{"compound": "SnGeC5Si", "space_group": "I-4", "method": "HSE06", "density [g/cm³]": 5.508, "mean distance to the nearest neighbour [Å]": 1.770, "lattice constant a [Å]": 4.371, "lattice constant c [Å]": 8.819, "mean distance from Ge to its 4 nearest neighbours [Å]": 1.961, "mean distance from C to its 4 nearest neighbours [Å]": 1.856}
{"compound": "HfZrTiS4Se2", "space_group": "Cm", "method": "HSE06+D3", "density [g/cm³]": 4.896, "mean distance to the nearest neighbour [Å]": 2.499, "lattice constant a [Å]": 18.68, "lattice constant b [Å]": 3.601, "lattice constant c [Å]": 6.087, "β of the conventional cell [°]": 90.28}
{"compound": "ordered Li2Zn0.5Cd0.5GeS4", "space_group": "Amm2", "method": "r²SCAN", "density [g/cm³]": 3.091, "mean distance to the nearest neighbour [Å]": 2.291, "lattice constant a [Å]": 7.629, "lattice constant b [Å]": 7.629, "lattice constant c [Å]": 11.21, "mean distance from Cd to its 4 nearest neighbours [Å]": 2.532}
{"compound": "ordered Sn0.5Si0.5C2N4", "space_group": "P-43m", "method": "HSE06", "density [g/cm³]": 1.515, "mean distance to the nearest neighbour [Å]": 1.288, "lattice constant a [Å]": 6.955, "mean distance from Si to its 4 nearest neighbours [Å]": 1.674, "mean distance from Sn to its 4 nearest neighbours [Å]": 1.949}
{"compound": "HfTe2Cl2", "space_group": "C2/m", "method": "r2SCAN+D3(BJ)", "density [g/cm³]": 6.108, "mean distance to the nearest neighbour [Å]": 2.606, "lattice constant a [Å]": 6.590, "lattice constant b [Å]": 12.74, "lattice constant c [Å]": 7.259, "β of the conventional cell [°]": 115.8}
{"compound": "Al4CoRh2Pt", "space_group": "C2/m", "method": "r²SCAN", "density [g/cm³]": 9.007, "mean distance to the nearest neighbour [Å]": 2.505, "mean distance from Pt to its 8 nearest neighbours [Å]": 2.616}
{"compound": "Pt3Pd3Fe2", "space_group": "Fmmm", "method": "PBEsol", "remark": "not the ground state", "density [g/cm³]": 14.91, "mean distance to the nearest neighbour [Å]": 2.710, "lattice constant a [Å]": 7.651, "lattice constant b [Å]": 7.681, "lattice constant c [Å]": 7.702, "mean distance from Pd to its 12 nearest neighbours [Å]": 2.715}
{"compound": "Ir4In3YO14", "space_group": "R-3m", "method": "PBEsol", "density [g/cm³]": 9.403, "mean distance to the nearest neighbour [Å]": 2.020, "lattice constant a [Å]": 7.035, "lattice constant c [Å]": 17.63, "mean distance from Y to its 8 nearest neighbours [Å]": 2.385, "mean distance from In to its 8 nearest neighbours [Å]": 2.345}
{"compound": "BaSr3Ca2Tc2O12", "space_group": "P-4", "method": "PBEsol", "density [g/cm³]": 5.299, "mean distance to the nearest neighbour [Å]": 2.077, "lattice constant a [Å]": 5.722, "lattice constant c [Å]": 8.308, "mean distance from Ba to its 12 nearest neighbours [Å]": 2.928, "mean distance from Sr to its 12 nearest neighbours [Å]": 2.897}
{"compound": "LaScZn8Ga4", "space_group": "C2/m", "method": "r²SCAN", "density [g/cm³]": 6.841, "mean distance to the nearest neighbour [Å]": 2.593, "lattice constant a [Å]": 8.166, "lattice constant b [Å]": 8.116, "lattice constant c [Å]": 7.508, "β of the conventional cell [°]": 105.9}
{"compound": "BeMgC", "space_group": "F-43m", "method": "HSE06", "density [g/cm³]": 2.549, "mean distance to the nearest neighbour [Å]": 2.125, "mean distance from Mg to its 4 nearest neighbours [Å]": 2.125, "mean distance from Be to its 4 nearest neighbours [Å]": 2.125}
{"compound": "Ag2CuFr3Sb2", "space_group": "C2/m", "method": "HSE06", "density [g/cm³]": 6.286, "mean distance to the nearest neighbour [Å]": 3.140, "lattice constant a [Å]": 11.91, "lattice constant b [Å]": 6.861, "lattice constant c [Å]": 8.772, "β of the conventional cell [°]": 118.6}
{"compound": "vacancy-ordered double perovskite Rb2ZrCl6", "space_group": "Fm-3m", "method": "HSE06", "density [g/cm³]": 2.838, "mean distance to the nearest neighbour [Å]": 2.732, "lattice constant a [Å]": 10.36, "mean distance from Cl to its nearest neighbour [Å]": 2.465, "measured": "density 2.94 g/cm³ (298 K), a = 10.2 Å (K2PtCl6 type (J1_1))"}
{"compound": "NiCo3Ti2Ge4", "space_group": "C222", "method": "r²SCAN", "density [g/cm³]": 7.527, "mean distance to the nearest neighbour [Å]": 2.384, "lattice constant a [Å]": 5.206, "lattice constant b [Å]": 10.13, "lattice constant c [Å]": 5.204, "mean distance from Ge to its 5 nearest neighbours [Å]": 2.298}
{"compound": "Hf3V", "space_group": "Fm-3m", "method": "r²SCAN", "remark": "doubtful: the run may have ended in a false, metastable or unconverged electronic or spin state", "density [g/cm³]": 12.36, "mean distance to the nearest neighbour [Å]": 2.947, "lattice constant a [Å]": 6.806, "mean distance from V to its 8 nearest neighbours [Å]": 2.947, "mean distance from Hf to its 8 nearest neighbours [Å]": 2.947}
{"compound": "RuZn3Cd3", "space_group": "C2/m", "method": "r²SCAN", "density [g/cm³]": 8.449, "mean distance to the nearest neighbour [Å]": 2.749, "lattice constant a [Å]": 7.796, "lattice constant b [Å]": 7.991, "lattice constant c [Å]": 5.485, "β of the conventional cell [°]": 133.1}